Crystal & Symmetry & System & Method & Result \\
\hline
monoclinic HfO$_2$ & - & complex formed by a sulfur substitutional on oxygen and a lithium interstitial defect, charge +1, on the O site with 3 Hf at 2.04 to 2.14 Å, atom: Li with 4 O at 1.82 to 2.14 Å, 3 Hf at 2.49 to 2.83 Å and 1 S at 2.68 Å, part of the defect & r2SCAN meta-GGA & ground-state q$_{Bader}$(Li) 0.83 e \\
tetragonal Ti$_2$CN & I4$_1$/amd & lithium interstitial migration, an ordered alloy & r2SCAN meta-GGA & Q$_{Bader}$(Li), lowest-energy state 0.77 e; μ(Li) in the lowest-energy state 0 Bohr magnetons; relaxation volume in the lowest-energy state 8.6 Å³; minimum Li-N distance in the ground state 1.81 angstrom; minimum Li-C distance in the ground state 1.92 angstrom; minimum Li-Ti distance in the ground state 2.05 angstrom \\